First-principles data

## ordered TaSe1.75S0.25 (space group Cm)
PBE+D3(BJ) results
ΔHf: -0.85 eV atom⁻¹

## Ta2MoN3 (space group P-6)
PET-OMat-S (machine-learned potential) results
ΔHf: -0.84 eV atom⁻¹

## GaNbC2 (space group P6_3mc)
DFT (PBEsol) results
ΔHf: 0.37 eV atom⁻¹

## MoFe2Al (space group Fm-3m)
r²SCAN+rVV10 results
ΔHf: 0.01 eV atom⁻¹

## InBN2 (space group P3m1)
rev-vdW-DF2 results
ΔHf: 0.49 eV atom⁻¹

## LaYIn2O6 (space group P3m1)
DFT (PBEsol) results
ΔHf: -2.51 eV atom⁻¹

## ordered InTe0.5S0.5 (space group Ima2)
DFT (PBEsol) results
ΔHf: -0.32 eV atom⁻¹

## ZrNbC2 (space group R-3m)
DFT (PBEsol) results
ΔHf: -0.83 eV atom⁻¹

## Al4C2Sn (space group R3m)
r²SCAN+rVV10 results
remark: doubtful: it includes the strain energy of another functional's geometry
ΔHf: 0.05 eV atom⁻¹

## Ga3As2Sb (space group I-4m2)
DFT (PBE) results
ΔHf: -0.26 eV atom⁻¹

## Ca2ZrRuO6 (space group Fm-3m)
SevenNet-0 (machine-learned potential) results
ΔHf: -2.41 eV atom⁻¹

## Cs5LiS6 (space group Amm2)
DFT (r2SCAN) results
remark: doubtful: it includes the strain energy of another functional's geometry
ΔHf: -1.05 eV atom⁻¹